DFT results

compound; symmetry; system; theory; remark; result
the gas-phase reaction GeH3(OMe) → GeH4 + HCHO; -; -; ωB97M-V//PBE0-D3(BJ); not checked against measurements; "ΔH_rxn at 298 K 102.2 kJ/mol; ΔrG (298 K, 1 bar) 64 kJ/mol; ΔrG (500 K, 1 bar) 38 kJ/mol; ΔrG (700 K, 1 bar) 12 kJ/mol"
adsorbate-free Mo(110) against non-crystalline Si3N4 with 4.3 NH2 and 4.3 NH per square nanometre; -; "initial uptake of MoO2Cl2 after the inhibitor trichloro(propyl)silane (100 Pa; a layer with a one-molecule gap in each cell wherever it stays), partial pressure of the precursor: 10 Pa"; transition-state theory on rev-vdW-DF2//r2SCAN+rVV10 (no better than guessing on published processes); "this method missed its lab check on sticking probabilities; first steps on ideal surfaces, not a film's selectivity; one patch of a glass that a learned potential made; the slab has a lower form; this approach missed its lab check on selectivity; uptake on Mo(110) may be too high; uptake on Si3N4 is rough"; log10 of the Mo(110)/Si3N4 uptake rate ratio at 250 °C 10.4
gas-phase reaction PH3 + HF → PH2F + H2; -; -; ωB97M(2)//PBE0-D3(BJ); -; ΔH_rxn at 298 K 13.0 kJ/mol
am-HfO2 with a surface OH concentration of 6.7 per nm²; -; "surface Hf atom (bonded to 6 O, and to O of the adsorbate; 3.2 Å below the adsorbate-free surface's top heavy atom) beside intact adsorbed AlMe2(OiPr), adsorbate coverage of 0.84 per nm²"; HSE06 ΔSCF on r2SCAN+rVV10 geometries; "its lab check passed, but had no case like this; one small patch, and a learned potential made the glass; less sure for a transition metal in a compound"; Hf 4f7/2 BE shift from the substrate signal 0.35 eV
amorphous multicomponent oxide with In, Ga and Zn cations in a mole ratio of 1:1:2; -; Zn atom (bonded to 4 O at 1.92 to 2.05 Å), sample 6, generated by quenching, no defect introduced; r²SCAN; "such values missed their lab check; a learned potential made the glass"; "electric quadrupole interaction constant C_Q(⁶⁷Zn) -21.4 MHz; quadrupolar asymmetry 0.75"
Ir(111) (clean surface); -; "surface Ir atom (bonded to 9 Ir, and to N of the adsorbate; 0.1 Å above the adsorbate-free surface's top heavy atom; one of 3 alike) beside adsorbed atomic N, adsorbate coverage of 0.98 per nm²"; r2SCAN on r2SCAN+rVV10 geometries; -; "ground-state Bader charge of Ir 0.19 e; Bader atomic charge q(Ir) in the core-hole final state, hole charge counted 0.02 e"
a-Si3N4 with 4.3 NH2/nm² and 4.3 NH/nm²; -; "bis(ethylcyclopentadienyl)ruthenium adsorbed on a full inhibitor layer of CF3COOH (bound by CF3COOH + NH2* → C2O2F3* + NH3; 3.4 per nm²), less one molecule per cell,, supercell area of 1.16 nm²"; ωB97M-V//r2SCAN+rVV10; "not checked against measurements; one patch of a glass that a learned potential made; the slab has a lower form"; ΔE_ads for the molecularly adsorbed state (negative = stable) -0.98 eV
one zirconium atom on an unsupported, defect-free monolayer of 1H-TaS2; -; at the transition state for crossing the sheet; rev-vdW-DF2; -; "atom-to-midplane distance of the sheet 0.58 Å; Bader charge of Zr 1.64 e; Hirshfeld-partitioned spin magnetization on Zr 0.00 μ_B; total magnetization 0 μ_B; distance of closest approach between Zr and S atoms 2.37 Å; distance of closest approach between Zr and Ta atoms 2.85 Å"
transition state of the gas-phase protolysis Ru(CH3)Cp(CO)2 + HCl → RuCpCl(CO)2 + CH4; -; step 1 of the 2-step singlet mechanism; ωB97X-D3(BJ); -; "H–C distance (bond formed in the reaction) 1.35 Å; H–C Mayer BO (bond made in the reaction) 0.41"
amorphous InGaZnO4 cooled from the melt at 3 K/ps; -; O atom (bonded to 2 Ga and 1 Zn at 1.82 to 1.93 Å), sample 2, generated by quenching, no defect introduced; LAK on r2SCAN geometries; "such values missed their lab check; a learned potential made the glass"; ¹⁷O quadrupolar coupling constant C_Q 4.41 MHz
gaseous PCl2(OtBu); -; name: (tert-butoxy)dichlorophosphine; ωB97M-V//ωB97X-D3(BJ); -; ΔE for cation relaxation from the neutral equilibrium structure -0.87 eV
Σ83 (119)[1-10] symmetric tilt grain boundary in rock-salt TiN; -; -; PBEsol; not checked against measurements; interfacial work of separation 1.59 J m-2
gas-phase DEA channel GeCl3(NiPr2) + e⁻ → GeCl3⁻ + NiPr2; -; -; ωB97M-V//ωB97X-D3(BJ); not checked against measurements; thermochemical reaction threshold ΔE(0 K) -0.84 eV
one NH3 molecule on free-standing monolayer h-BN with a four-atom hole (one N and its three neighbours) whose 6 rim atoms are replaced by O; -; -; HSE06-D3(BJ) on r2SCAN+rVV10 geometries; r2SCAN+rVV10 missed its lab check on the few such cases measured; Ead at the equilibrium physisorption distance (negative means bound) -0.250 eV
Ru(0001) (clean surface); -; O atom (bonded to C, and to Ru of the surface) of intact adsorbed tBuCOOH, adsorbate coverage of 0.99 per nm²; r2SCAN+rVV10; -; "bonded O–C distance 1.24 Å; oxygen–ruthenium bond distance to the surface 2.13 Å; perpendicular height above the outermost heavy atom of the adsorbate-free substrate 2.1 Å"
gas-phase dissociation GeCl3(NHtBu)⁺ → GeCl3 + NHtBu⁺ (rearranged); -; -; ωB97M-V//ωB97X-D3(BJ); "not checked against measurements; the ion is at best metastable"; energy of dissociation at 0 K -0.50 eV
wurtzite-type AlN with lithium substituted on 16.7% and tantalum on 16.7% of the cation sites; -; no applied stress, one SQS realization with cell contents Al32Li8Ta8N48, uniformly poled (one domain); r2SCAN+rVV10; "this method missed its lab check; functionals disagree widely"; effective piezoelectric coefficient d33,f of a clamped film along c 20.42 pm/V
amorphous In-Ga-O with In:Ga = 1:5; -; "Ga atom (neighbours O at 1.86, 1.92 and 1.94 Å; nearest metal Ga at 3.09 Å; 1.55 Å from the defect) with the most spin in its sphere at an O vacancy (charge +1; the missing O was bonded to 1 In and 2 Ga; nearest metals Ga at 1.5 Å, Ga at 2.5 Å, In at 2.6 Å, In at 3.4 Å and Ga at 3.6 Å)"; r²SCAN; "not checked against measurements; a learned potential made the glass; this method's Ga and In couplings were 30 to 70% too small in two measured radicals; the isotropic part lacks core polarization; this form is never the stable one in HSE06"; "⁶⁹Ga isotropic HFC constant 3285 MHz; smallest-magnitude ⁶⁹Ga A-tensor principal value 3214 MHz; ⁶⁹Ga hyperfine coupling Ayy (intermediate-magnitude principal value) 3214 MHz; ⁶⁹Ga hyperfine tensor eigenvalue of greatest magnitude 3426 MHz"
RuCpEt(CO)2 adsorbed on amorphous SiO2 with 2.1 OSiMe3 and 2.1 OH per nm²; -; coverage 0.69 per nm², intact; ωB97M-V//r2SCAN+rVV10; "not checked against measurements; one small patch, and a learned potential made the glass; the surface is metastable, as it has a lower form"; adsorption energy, defined as E(adsorbate/surface) − E(surface) − E(free adsorbate) -0.85 eV
AlCTa2 MAX phase; P6_3/mmc, no. 194; geometry optimized at the r²SCAN level; r2SCAN+SOC; -; "Sharvin conductance per unit area through the (0001) plane 0.214 ×10¹⁵ S/m²; Sharvin conductance per unit area through the (10-10) plane 0.622 ×10¹⁵ S/m²; Sharvin conductance per unit area through the (11-20) plane 0.642 ×10¹⁵ S/m²; Sharvin conductance per unit area through the (10-11) plane 0.614 ×10¹⁵ S/m²"
formation of Mo(SiH3)(OH)F4 from MoOF4 and SiH4 via gas-phase addition; -; -; ωB97X-D3(BJ); -; "Δ‡S at 298 K and 1 bar (singlet PES, referenced to separated reactants) -136.1 J/(mol K); ZPE correction to the singlet barrier height measured from the isolated reactants -0.2 kJ/mol"
N vacancy close to the Si3N4/Al0.25Ga0.75N interface for the two polar orientations of Al0.25Ga0.75N; -; 4.0 Å deep in a-Si3N4 on N-face Al0.25Ga0.75N (000-1), interface 2, 3 Si neighbours; HSE06; "one site in one model; one charge is only metastable; this method missed its lab check"; "+1/0 CTL relative to the Al0.25Ga0.75N VBM 3.93 eV; energy from the +1/0 defect transition level up to the Al0.25Ga0.75N CBM -0.20 eV; (+1/0) charge transition level above the VBM of amorphous Si3N4 3.28 eV; CTL (+1/0) depth below the a-Si3N4 CBM 1.17 eV"
amorphous In-Zn-O with In:Zn = 1:3; -; "Zn atom (neighbours O at 1.93, 1.94 and 2.04 Å; H at 1.59 Å; nearest metal Zn at 2.64 Å; 1.59 Å from the defect) at an O vacancy holding two H (charge 0; as two H on metals; the missing O was bonded to 2 In and 2 Zn; nearest metals Zn at 1.9 Å, Zn at 2.3 Å, In at 2.4 Å, In at 2.6 Å and Zn at 2.7 Å)"; HSE06 ΔSCF on r2SCAN geometries; "not checked against measurements; a learned potential made the glass; includes a lasting rearrangement of the glass"; Zn 2p core-level binding energy shift relative to the Zn average in the defect-free film 0.14 eV
Rh/Rh(111), single adatom at a B-type step with alternating Rh and Sb edge atoms; -; -; RPBE; "the adatom is metastable, as it's lower once it enters or rearranges the surface; the added element's arrangement is assumed"; ΔE(terrace → step foot) -0.662 eV
gas-phase dissociative ionization e⁻ + Hdmap → CH3CH(CH2)OH⁺ (rearranged) + NMe2 + 2 e⁻; -; parent molecule: 1-dimethylamino-2-propanol; r2SCAN-D4//ωB97X-D3(BJ); -; thermochemical reaction threshold ΔE(0 K) 8.83 eV
ordered Hf0.5Zr0.5O2; Pc, no. 7; complex of a Zr-site vacancy and an O-site vacancy (VZr–VO), polar orthorhombic phase, Hf and Zr in alternate (001) planes, charge -1, spin 1/2, on the O site with 1 Hf and 2 Zr at a mean 2.11 Å, about C1 symmetry, nucleus: Hf with 7 O at 2.04 to 2.26 Å, 2.09 Å from the atom with the most spin; r2SCAN on HSE06 geometries; "this charge is never the stable one; the isotropic part lacks core polarization"; "¹⁷⁷Hf Fermi contact hyperfine interaction -21.8 MHz; b(¹⁷⁷Hf) in A∥ = a + 2b 0.52 MHz"
amorphous TiO2 film surface with an areal OH density of 4.1/nm²; -; butanal adsorbed, supercell area of 1.46 nm²; transition-state theory on optB88-vdW//r2SCAN+rVV10; "not checked against measurements; one patch of a glass that a learned potential made"; "Arrhenius activation energy for molecular desorption (250 °C) 1.12 eV; common logarithm of k_des in s⁻¹ for the molecularly adsorbed species leaving intact at 150 °C 4.4; common logarithm of k_des in s⁻¹ for the molecularly adsorbed species leaving intact at 250 °C 7.0; common logarithm of k_des in s⁻¹ for the molecularly adsorbed species leaving intact at 350 °C 8.7; common logarithm of k_des in s⁻¹ for the molecularly adsorbed species leaving intact at 450 °C 9.9"
SiH3N(CH3)2/HfSi(210) (Si termination, lattice parameters b < c < a); -; -; rev-vdW-DF2; -; "minimum adsorbate–surface N–Hf distance 2.28 Å; minimum adsorbate–surface Si–Hf distance 2.82 Å; minimum adsorbate–surface H–Hf distance 1.95 Å; r(C–N) within the adsorbate 1.48 Å; r(N–Si) within the adsorbate 1.91 Å; longest Si-H bond length in the adsorbate 1.67 Å"
2H-MoSe2; P6_3/mmc, no. 194; Zn replacing Mo (ZnMo); r2SCAN+rVV10 with HSE06 band edges; -; "transition level ε(-2/-1) measured from the VBM 1.05 eV; transition level ε(-2/-1) measured down from the CBM 0.34 eV"
Gd,Ce-codoped m-Hf0.5Zr0.5O2 (P21/c), 6.25% Gd and 3.12% Ce per cation site, compensating V_O on 1.56% of O sites; -; no applied stress, one SQS realization with cell contents Zr15Hf14Gd2CeO63; PBEsol; not checked against measurements; mean electronic dielectric constant 5.13
unmodified copper (111); -; ordered monolayer of the thiol C4H10S (R-SH → RS* + ½ H2, R = butyl), coverage 3.64 molecules nm⁻², 1 per surface cell; rev-vdW-DF2; "this kind of calculation missed its lab check; without the metal adatoms that real thiolates bind; such tilts were far too large"; angle between the chain axis and the surface normal 57 degrees
elementary step *SiH2Cl → *SiH2 + *Cl on the Si/Ti-terminated (131) facet of TiSi2 (C54 structure, a < b < c); -; -; harmonic transition-state theory on RPBE//rev-vdW-DF2; -; "log10(kf/s⁻¹) at 200 °C 10.2; log10(kf/s⁻¹) at 300 °C 10.7; log10(kf/s⁻¹) at 400 °C 11.0; lg(k_rev/s⁻¹) at 300 °C, site-normalised, unit coverages 2.8"